Simulation summary

With r²SCAN, we obtain for MgGa2Te4 [I422] (P = 6 GPa) a reflectance R at λ = 589 nm of 42.22 %, an index of refraction n for 589 nm light of 4.420, an Im(ñ) at 589 nm of 1.107, an index of refraction n for 193 nm light of 1.422 and an Im(ñ) at 193 nm of 2.586.
Calculations on ZnHgSSe [P2/m] with r²SCAN yield a reflectance R at λ = 589 nm of 28.10 %, an index of refraction n for 193 nm light of 1.271 and an Im(ñ) at 193 nm of 1.932.
Calculations on Ni3Pb [Pm-3m] (constrained to the Pd3Pb lattice) with r²SCAN yield a reflectance R at λ = 589 nm of 58.50 %, an index of refraction n for 589 nm light of 2.263, an Im(ñ) at 589 nm of 3.341, an index of refraction n for 193 nm light of 0.918 and an Im(ñ) at 193 nm of 1.971.
With r²SCAN, we obtain for BaRhCoSn2 [P4/nmm] (constrained to the BaRhIrSn2 lattice) a reflectance R at λ = 589 nm of 51.45 %, an index of refraction n for 589 nm light of 2.391, an Im(ñ) at 589 nm of 2.864, an index of refraction n for 193 nm light of 1.488 and an Im(ñ) at 193 nm of 1.818.
Calculations on LuCuCoP2 [I-4m2] with LDA yield a reflectance R at λ = 589 nm of 48.14 %, an index of refraction n for 589 nm light of 3.003, an Im(ñ) at 589 nm of 2.672, an index of refraction n for 193 nm light of 2.127 and an Im(ñ) at 193 nm of 2.088.
With r²SCAN, we obtain for In3Al2P5 [P4/mmm] a reflectance R at λ = 589 nm of 45.57 %, an index of refraction n for 589 nm light of 3.980, an Im(ñ) at 589 nm of 2.109, an index of refraction n for 193 nm light of 1.041 and an Im(ñ) at 193 nm of 2.513.
Calculations on CdHfF6 [P4/mmm] (P4/mmm ordered phase, 33% dissimilar pairs) with PBEsol yield a reflectance R at λ = 589 nm of 3.046 %, an index of refraction n for 589 nm light of 1.423, an Im(ñ) at 589 nm of 0.002, an index of refraction n for 193 nm light of 1.654 and an Im(ñ) at 193 nm of 0.242.
With r²SCAN, we obtain for α-WB [I4_1/amd] a reflectance R at λ = 589 nm of 62.38 %, an index of refraction n for 589 nm light of 3.717, an Im(ñ) at 589 nm of 4.156, an index of refraction n for 193 nm light of 2.452 and an Im(ñ) at 193 nm of 2.639.
With WC, we obtain for BaNiCl6 [R-3m] (P = 4 GPa) a reflectance R at λ = 589 nm of 25.32 %, an index of refraction n for 589 nm light of 1.468, an Im(ñ) at 589 nm of 1.331, an index of refraction n for 193 nm light of 2.261 and an Im(ñ) at 193 nm of 0.359.
With r2SCAN+D3(BJ), we obtain for A7 P [R-3m] ((0001) biaxial strain, ε = -1%) a reflectance R at λ = 589 nm of 60.43 %, an index of refraction n for 589 nm light of 4.634, an Im(ñ) at 589 nm of 3.886, an index of refraction n for 193 nm light of 1.462 and an Im(ñ) at 193 nm of 3.346. Experiment gives unstrained P (white (yellow), I-43m) a refractive index of 2.144.
Calculations on TaFeGa5 [P4/mmm] ((001) biaxial strain, ε = -0.75%) with optPBE-vdW yield a reflectance R at λ = 589 nm of 51.83 %, an index of refraction n for 589 nm light of 3.326, an Im(ñ) at 589 nm of 2.984, an index of refraction n for 193 nm light of 1.213 and an Im(ñ) at 193 nm of 3.043.
Calculations on β-NaFeO2-type MgSiN2 (P = 6 GPa) with HSE06+BSE yield a reflectance R at λ = 589 nm of 12.98 % and an index of refraction n for 589 nm light of 2.126.